ZnCu3S4 (space group #215) by DFT-HSE06 → DOS within ~0.4 eV of E_F 0.557 states/eV per atom
L12 TiPt3, Zr on the Ti site, 1 in every 8 substituted by DFT-HSE06 → DOS within ~0.4 eV of E_F 0.301 states/eV per atom